Ag3In2GaO6 (space group C2/m) by PBEsol → electron effective mass 0.30 m_e
Mg2SnGeP4 (space group #82) by r2SCAN+rVV10 (remark: doubtful) → electron effective mass 0.41 m_e
Y2Se2Te (space group #71) by GAM → electron effective mass 0.44 m_e
CsRbSc2O4 (space group #187) by r2SCAN → electron effective mass 0.49 m_e
Ca2MgS3 (space group #71) by PBEsol (remark: doubtful) → electron effective mass 0.42 m_e
Ba2SeS5 (space group C2) by PBEsol → electron effective mass 0.68 m_e
Cd5SSe4 (space group R3m) by r2SCAN → electron effective mass 0.10 m_e
MgBeZn2S4 (space group #156) by PBEsol+U → electron effective mass 0.24 m_e
Cd4SrO5 (space group #87) by TPSS → electron effective mass 0.18 m_e
Li2CdZnSb2 (space group R3m) by WC (remark: doubtful: the gap is so narrow that the bands may be inverted) → electron effective mass 0.03 m_e
ZnGa2STe3 (space group #1) by PBEsol → electron effective mass 0.19 m_e
CsCaH2F (space group #123) by HSE06 → electron effective mass 0.43 m_e
BaPbS2 (space group Pm) by PBEsol → electron effective mass 0.30 m_e
Ba3Ca4O7 (space group #71) by LDA → electron effective mass 0.71 m_e
CaTeF6 (space group #225) by r2SCAN → electron effective mass 1.16 m_e
NaLi3HfS4 (space group #215) by AM05 → electron effective mass 1.06 m_e